InSe, sheet, +1% uniaxial strain along a shortest lattice vector by GGA-PBEsol → in-plane lateral strain -0.083 %
Zr2SnPtSe8, sheet, uniaxial Δa/a_0 = -1.6%, with a the shortest lattice vector by LDA → in-plane lateral strain 0.429 %
MoReS2Se2, sheet, uniaxial strain of +4.5% in the sheet plane, transverse to the shortest primitive vector by GGA-PBEsol → in-plane lateral strain -0.660 %
ordered MoS0.5Se1.5, sheet, uniaxial strain of +1% in the sheet plane, transverse to the shortest primitive vector by GGA-PBEsol → in-plane lateral strain -0.209 %
ZrPtS4, sheet, uniaxial Δa/a_0 = +1.6%, with a the shortest lattice vector by GGA-PBE → in-plane lateral strain -0.325 %
In6TeSSe4, sheet, uniaxial strain of +3.2% in the sheet plane, transverse to the shortest primitive vector by r²SCAN → in-plane lateral strain -0.797 %
ordered HfS1.5Se0.5, sheet, uniaxial strain of +1.5% in the sheet plane, transverse to the shortest primitive vector by GGA-PBE → in-plane lateral strain -0.260 %
HfPtS2Te2, sheet, +0.75% uniaxial strain along a shortest lattice vector by GGA-PBE → in-plane lateral strain -0.123 %